1. Bi3Te2Se2 (C2/m, monoclinic): r2SCAN+rVV10 plasma frequency along a 3.99 eV, plasma frequency along b 3.51 eV, plasma frequency along c 3.79 eV, highest plasma frequency of any direction 5.13 eV
2. Li3MgGe (Cmcm): r2SCAN+rVV10 plasma frequency along a 3.82 eV, plasma frequency along b 3.27 eV, plasma frequency along c 3.94 eV, highest plasma frequency of any direction 3.94 eV
3. Sr3Pd2 (I4/mmm): r2SCAN+rVV10 plasma frequency along a 3.12 eV, plasma frequency along b 3.12 eV, plasma frequency along c 3.63 eV, highest plasma frequency of any direction 3.63 eV
4. InSn2S4 (Cmmm, orthorhombic): r2SCAN+rVV10 plasma frequency along a 3.63 eV, plasma frequency along b 4.16 eV, plasma frequency along c 3.74 eV, highest plasma frequency of any direction 4.16 eV
5. KHf3Te6 (P-3m1, trigonal): DFT (r2SCAN) plasma frequency along a 2.90 eV, plasma frequency along b 2.90 eV, plasma frequency along c 0.26 eV
6. MgAu2 (Cmcm, orthorhombic): r2SCAN+rVV10 plasma frequency along a 7.37 eV, plasma frequency along b 6.57 eV, plasma frequency along c 6.94 eV, highest plasma frequency of any direction 7.37 eV
7. Sr2SnBi2 (Immm): r2SCAN+rVV10 plasma frequency along a 3.71 eV, plasma frequency along b 5.49 eV, plasma frequency along c 1.97 eV, highest plasma frequency of any direction 5.49 eV
8. Pd2SbTe (P-6m2): r2SCAN+rVV10 plasma frequency along a 5.69 eV, plasma frequency along b 5.69 eV, plasma frequency along c 5.39 eV, highest plasma frequency of any direction 5.69 eV
9. MgSb2 (Immm, orthorhombic): r2SCAN+rVV10 plasma frequency along a 4.92 eV, plasma frequency along b 4.84 eV, plasma frequency along c 6.34 eV, highest plasma frequency of any direction 6.34 eV
10. Mg3Ag2 (I4/mmm, tetragonal): r2SCAN+rVV10 plasma frequency along a 7.68 eV, plasma frequency along b 7.68 eV, plasma frequency along c 7.74 eV, highest plasma frequency of any direction 7.74 eV
11. BaSrZrNbO6 (P4mm, tetragonal): DFT (r2SCAN) plasma frequency along a 3.24 eV, plasma frequency along b 3.24 eV, plasma frequency along c 0.35 eV
12. Pd4Pt4Sn (I4/mmm, tetragonal): r2SCAN+rVV10 plasma frequency along a 5.24 eV, plasma frequency along b 5.24 eV, plasma frequency along c 5.99 eV, highest plasma frequency of any direction 5.99 eV